{"formula": "Na2LiScCl6", "sg": "#146", "case": "neutral missing Cl atom (VCl) (site 1 of 2), 40-site supercell", "xc": "r2SCAN+D3(BJ)-ATM", "total magnetization of the cell [μB]": 1, "highest spin magnetic moment among all atomic sites [μB]": 0.420}
{"formula": "HfNb2Mo3N6", "sg": "#149", "case": "substitutional Ta impurity at the Nb site (TaNb) (site 2 of 2), site fraction 1/6", "xc": "HSE06 hybrid DFT", "density of electronic states g(E) within roughly 0.4 eV on either side of the Fermi level [states/eV per atom]": 0.302}
{"formula": "GaSe2", "sg": "#2", "case": "2D sheet, 2-layer", "xc": "HISS", "EA [eV]": 3.72}
{"formula": "AgFeO2", "case": "film with its surfaces parallel to the (001) planes, roughly 10 angstroms thick, using the ordered phase's crystallographic axes, outermost silver atoms replaced by sodium", "xc": "DFT (PBEsol)", "density of electronic states g(E) within roughly 0.2 eV on either side of the Fermi level [states/eV per atom]": 0.369, "spin polarization near the Fermi level [%]": -95.51, "highest spin magnetic moment among all atomic sites [μB]": 2.405}
{"formula": "Pd4Pt5", "sg": "#139", "xc": "HSE06 hybrid DFT", "E_f [eV per atom]": -0.02}
{"formula": "TaTiWMo5", "sg": "P42/mmc", "xc": "MS1", "density of electronic states g(E) within roughly 0.4 eV on either side of the Fermi level [states/eV per atom]": 0.634}
{"formula": "La4InGa2", "sg": "#166", "case": "substitutional Mg impurity at the In site (MgIn), site fraction 1/4", "xc": "r2SCAN meta-GGA", "lattice parameter a [Å]": 5.332, "c lattice constant [Å]": 25.91, "doped-site bond distance d_avg, averaged over the 14 nearest neighbours [Å]": 3.507, "atomic volume change ΔΩ/Ω0 [%]": -0.390}
{"formula": "triclinic CaSi2O5", "case": "substitutional Sn impurity at the Si site (SnSi) (site 5 of 5), site fraction 1/8", "xc": "HSE06 hybrid DFT", "calculated maximum bandgap in the neighbourhood of the Fermi energy [eV]": 5.585, "calculated electronic gap between occupied and empty levels [eV]": 5.585}
{"formula": "NaGaGeO4", "sg": "#82", "case": "neutral O self-interstitial (O_i), 35-site supercell", "xc": "HSE06 hybrid DFT", "calculated maximum bandgap in the neighbourhood of the Fermi energy [eV]": 4.452, "calculated electronic gap between occupied and empty levels [eV]": 4.452}
{"formula": "BaPdAgZn", "sg": "#160", "xc": "r2SCAN meta-GGA", "density of electronic states g(E) within roughly 0.4 eV on either side of the Fermi level [states/eV per atom]": 0.378}
{"formula": "VNbO4", "sg": "#51", "xc": "HSE06 hybrid DFT", "density of electronic states g(E) within roughly 0.4 eV on either side of the Fermi level [states/eV per atom]": 0.176, "spin polarization near the Fermi level [%]": 49.06, "highest spin magnetic moment among all atomic sites [μB]": 1.274}
{"formula": "Sc4CuSeS2", "sg": "P2/m", "xc": "r2SCAN meta-GGA", "lattice parameter a [Å]": 6.503, "lattice constant b [Å]": 3.676, "c lattice constant [Å]": 6.587, "density [g/cm³]": 4.293, "mean distance to the closest neighbouring atom [Å]": 2.623, "mean Cu–neighbor distance (6 nearest neighbors) [Å]": 2.647}